Simulation summary

AlCuBaGe2 (space group I-4m2, tetragonal) by r²SCAN -> occupation n_5p per Ba atom 5.9, occupied Ba 5p band centre relative to EF -13.78 eV, occupation n_3d per Cu atom 9.8, occupied Cu 3d band centre relative to EF -3.25 eV, occupation n_3p per Al atom 2.1, occupied Al 3p band centre relative to EF -4.89 eV
TaScN2 (space group R3m, rhombohedral) by r²SCAN -> occupation n_3d per Sc atom 1.5, occupied Sc 3d band centre relative to EF -4.89 eV, occupation n_5d per Ta atom 3.3, occupied Ta 5d band centre relative to EF -4.30 eV, occupation n_2p per N atom 4.2, occupied N 2p band centre relative to EF -5.52 eV
MgNbRuIn (space group F-43m) by r²SCAN -> occupation n_4d per Nb atom 4.5, centroid of the occupied Nb 4d PDOS (E_VBM = 0) -1.99 eV, occupation n_4d per Ru atom 7.4, centroid of the occupied Ru 4d PDOS (E_VBM = 0) -2.14 eV, occupation n_5s per In atom 1.1, centroid of the occupied In 5s PDOS (E_VBM = 0) -6.73 eV
Y6SiS4 (space group Cmcm) by r²SCAN -> occupation n_4d per Y atom 2.1, occupation n_3p per Si atom 3.2, occupied Si 3p band centre relative to EF -2.23 eV, occupation n_3p per S atom 4.6, occupied S 3p band centre relative to EF -5.34 eV
UFeKSe3 (space group Cmcm, orthorhombic) by r²SCAN+rVV10 -> occupation n_3p per K atom 6.0, occupied K 3p band centre relative to EF -14.62 eV, occupation n_3d per Fe atom 6.6, occupied Fe 3d band centre relative to EF -2.86 eV, occupation n_6d per U atom 2.5, occupation n_5f per U atom 3.0
Cs3Na2InI6 (space group C2/m) by r²SCAN+rVV10 -> occupation n_5p per Cs atom 6.0, centroid of the occupied Cs 5p PDOS (E_VBM = 0) -8.13 eV, occupation n_5s per In atom 2.0, centroid of the occupied In 5s PDOS (E_VBM = 0) -2.52 eV, occupation n_5p per In atom 1.0, occupation n_5p per I atom 5.6
BaPd2Ga2 (space group C2/c) by r²SCAN -> occupation n_4p per Ga atom 2.3, occupied Ga 4p band centre relative to EF -2.62 eV
PdNi2CoN (space group P4/mmm, tetragonal) by r²SCAN -> occupation n_3d per Co atom 7.5, occupied Co 3d band centre relative to EF -2.87 eV, occupation n_3d per Ni atom 8.7, occupied Ni 3d band centre relative to EF -2.03 eV, occupation n_4d per Pd atom 9.4, occupied Pd 4d band centre relative to EF -2.79 eV
Sn2GaInSr3 (space group Imm2, orthorhombic) by r²SCAN -> occupation n_5s per In atom 1.2, occupied In 5s band centre relative to EF -6.10 eV, occupation n_5p per In atom 2.6, occupied In 5p band centre relative to EF -2.52 eV, occupation n_4s per Ga atom 1.2, occupied Ga 4s band centre relative to EF -6.73 eV
Sn2GaY3 (space group Pnma, orthorhombic) by r²SCAN -> occupation n_5s per Sn atom 1.3, occupied Sn 5s band centre relative to EF -7.71 eV, occupation n_5p per Sn atom 3.0, occupied Sn 5p band centre relative to EF -2.44 eV
InAgZrMg (space group Pmmm, orthorhombic) by r²SCAN -> occupation n_4d per Zr atom 3.3, occupied Zr 4d band centre relative to EF -1.43 eV, occupation n_4d per Ag atom 9.8, occupied Ag 4d band centre relative to EF -4.90 eV, occupation n_5s per In atom 1.3, occupied In 5s band centre relative to EF -5.68 eV
NdPt3 (space group Pm-3m) by r²SCAN -> occupation n_5d per Nd atom 2.3, occupied Nd 5d band centre relative to EF -3.38 eV, occupation n_5d per Pt atom 9.0, occupied Pt 5d band centre relative to EF -2.78 eV